Simulation summary

La4Se3SF4 (Fmm2) was studied in r2SCAN, where its hole mass (harmonic mean over directions) equals 0.602 m_e, its highest zone-centre vibration of the computed cell equals 346.0 cm⁻¹ and its energy of mixing from LaSF and LaSeF in the P-6m2 structure equals 4.589 meV/atom.
cesium magnesium hydride (Cs2MgH4) (I4/mmm) (-1.6% uniaxial deformation along [100]) was studied in r2SCAN, where its theoretical smallest direct gap equals 3.710 eV.
Within PBEsol, Sr2OI2 (Ibam) is found to have a mean electronic relative permittivity of 4.115 and a long-wavelength refractive index (mean over directions) of 2.029.
Ga4Al3N5AsP (Cm) was studied in HSE06 (remark: doubtful: it includes the strain energy of another functional's geometry), where its formation energy equals -0.56 eV/atom.
Within PET-MAD-S 1.6 (machine-learned potential), Ba4Ag2AsP (P2/m) is found to have a bulk modulus of 22 GPa.
the Sc-Zr-Zn compound ScZrZn6 (P-6m2) was studied in PBEsol, where its resistivity at 300 K equals 26.6 μΩ cm.
aluminum vanadium oxide (AlVO4) (F-43m) was studied in SCAN, where its theoretical smallest direct gap equals 3.832 eV.
Within r2SCAN, InGaAlAs3 (Cc) is found to have an electron effective mass of 0.07 m_e.
Within RPA@r2SCAN, vanadium selenide (V3Se2) (I4/mmm) (remark: doubtful: it includes the strain energy of another functional's geometry) is found to have a formation energy of -0.61 eV/atom.
titanium platinum silicide (TiPt6Si4) (P-6m2) was studied in PBEsol, where its lowest optical phonon at the zone centre (negative if imaginary) equals 29.56 cm⁻¹.
copper cadmium aluminum telluride (CuCdAlTe3) (Cm) was studied in HISS, where its theoretical band gap equals 1.90 eV.
Within PET-OMAD-S (machine-learned potential), Ga3AlSb4 (Amm2) is found to have a lowest optical phonon at the zone centre (negative if imaginary) of 42.01 cm⁻¹.